Computed values

Zn2Sr2Sb2O (P6_3/mmc), neutral Sr monovacancy (3-fold site), 42-atom cell; PBEsol+D3 (remark: doubtful); total spin moment per cell: 0.415 μB; maximum site-projected spin moment: 0.039 μB
kurgantaite (CaSrH2B5O10Cl), Si at the B position (site 5 of 5), 1 in 10; vdW-DF-cx; total spin moment per cell: 1 μB; maximum site-projected spin moment: 0.370 μB